RbKPdH2 (I4mm, #107); r2SCAN meta-GGA; me* (DOS): 1.1 m₀; electron effective density of states (Nc) at 300 K: 2.9e+19 cm^-3; energy separation to the next conduction band: 1.55 eV; mh*: 1.6 m₀; hole density-of-states effective mass: 3.6 m₀; effective density of states in the valence band at 300 K: 1.7e+20 cm^-3
Fr2AmCl6 (I4/mmm, #139); HSE06 hybrid DFT; calculated bandgap energy: 1.7 eV
BaMgAg2 (Pmmn, #59); r2SCAN meta-GGA; mean atoms-in-molecules (AIM) charge on Ba: 1.21 e; mean atoms-in-molecules (AIM) charge on Mg: 1.25 e; mean atoms-in-molecules (AIM) charge on Ag: -1.23 e
Ba3Pb2Cl10 (R-3m, #166); HSE06 hybrid DFT; calculated direct band gap: 5.07 eV; calculated SOC-corrected band gap: 3.99 eV; calculated smallest same-k valence-to-conduction gap with SOC: 4.15 eV